Simulation summary

At the isotropic Eliashberg theory in r²SCAN level, tetragonal Ti4TaN5 in I4/m shows a superconducting critical temperature T_c (isotropic Migdal–Eliashberg, r2SCAN) of 15.5 K. At the phonons at Γ and the response to a field (r²SCAN+rVV10) level, orthorhombic perovskite barium zirconium sulfide shows a total (electronic + ionic) dielectric constant passed to AMSET of 61.5 and an effective POP energy of 37 meV. According to r²SCAN, from the optical spectrum, hexagonal Mg8Ti3TaCO7N4 in P63mc has an intraband plasma frequency of 1.91 eV. At the HSE06 hybrid DFT level, O′3-Na3Ni2SbO6 shows a position of the strongest Raman peak (HSE06) of 641 cm-1, a HSE06-calculated scattering efficiency S of the strongest Raman band above 50 cm⁻¹ of 127.5 10⁻⁹ per cm and steradian, a HSE06-calculated total Raman efficiency S_tot for shifts above 50 cm⁻¹ without LO lines of 151.2 10⁻⁹ per cm and steradian, an area of the most intense Raman band as a percentage of the total spectral area (HSE06) of 84 % and a highest Γ-point phonon frequency without LO–TO splitting (HSE06) of 641 cm-1. According to r²SCAN+rVV10, triclinic Na2B14P2O4N15H3 in P-1 has a crystal density of 2.16 g/cm3, an energy above the lowest-energy combination of other phases of 41 meV atom⁻¹ and an energy of cohesion of 6.13 eV/atom. According to anisotropic Eliashberg theory in r²SCAN, orthorhombic Pd12P2H5 in Pmm2 (spin-orbit: if heavy) has an anisotropic Eliashberg Tc with the r2SCAN functional (incl. SOC correction, if any) of 5.9 K. At the r2SCAN meta-GGA level, a (1 1 0)-oriented surface of tetragonal AlTi3Mo2N3 in P4/mmm shows a surface formation energy of 1.63 J/m^2. According to r²SCAN+rVV10, monoclinic CsGe in C2/c has a total magnetic moment per atom of 0.00 Bohr magnetons per atom. At the r²SCAN+rVV10 level, orthorhombic Tm3S4 in Cmmm shows a minimum principal-axis plasma energy ħω_p,min of 3.47 eV, an E_p,mid/E_p,max of the three principal plasma energies of 0.98, a solar-weighted absorptance of a planar surface of 59 %, a T_vis (daylight, 10 nm thick film) of 90 %, a Q_LSP (−ε′/ε″) at 1064 nm of 5.07 and a 1064 nm reflectivity of 83 %. At the r2SCAN meta-GGA level, the (110) surface of Bi12SnO20 in I23 shows a surface formation energy of 0.57 J/m^2. At the r²SCAN+D4 level, Hg3O(NO3)N in P3m1 shows a total magnetic moment per atom of 0.00 Bohr magnetons per atom. According to Slack's formula on r²SCAN+rVV10's elastic constants, orthorhombic MgBe2S3 in Cmc21 has a κ_L (Slack, 300 K) of 7.4 W m⁻¹ K⁻¹.